Formula & Space group & Functional & Result \\
\hline
CsAc₂IO₈ & P2/m & HSE06 & calculated bandgap 3.62 eV \\
calcium iridium arsenide (Ca₂Ir₃As₄) & Fmmm & r2SCAN & closest Ir–As contact distance 2.45 Å; closest Ca–As contact distance 3.18 Å \\
lead zirconium bromide (PbZrBr₆) & C2/m & r2SCAN+rVV10 & electron occupation of the 6s subshell per lead atom 2.0; barycentre of the filled part of the Pb 6s band referenced to the valence band edge Ev -6.51 eV; electron occupation of the 6p subshell per lead atom 1.3; electron occupation of the 4d subshell per zirconium atom 2.5; electron occupation of the 4p subshell per bromine atom 5.3; barycentre of the filled part of the Br 4p band referenced to the valence band edge Ev -1.70 eV \\
silver beryllium tin telluride (Ag₂BeSnTe₄) & I4̄2m & r2SCAN+rVV10 & plasma energy ħω_p 0.60 eV; rms Fermi velocity ⟨v_F²⟩^(1/2) 2.77 ×10⁵ m/s; interconnect figure of merit ρλ 406 ×10⁻¹⁶ Ω m²; minimum unscreened plasma frequency 0.47 eV; maximum plasma frequency 0.65 eV; electrical resistivity times electron mean free path (ρ·λ) for transport along the best axis 365 ×10⁻¹⁶ Ω m² \\
intermetallic Mg₃NiRh₂Sn₃ & P6̄2m & r2SCAN & V/N 17.6 Å³/atom \\
BiSrRaAt & R3m & r2SCAN+rVV10 & avg. Bader vol. (Ra) 36.8 Å³; avg. Bader vol. (Sr) 23.1 Å³; avg. Bader vol. (Bi) 63.0 Å³; avg. Bader vol. (At) 63.3 Å³ \\
Ni₃Se₄O₁₀Cl₂ & C2/m & r2SCAN+U & net magnetization 0.084 T \\
intermetallic Zn₂InGa₅ & Immm & r2SCAN & 400–700 nm absorption cross section per volume of a sphere in water in the small-particle limit 4.2 μm²/μm³; 700–1350 nm absorption cross section per volume of a sphere in water in the small-particle limit 1.3 μm²/μm³ \\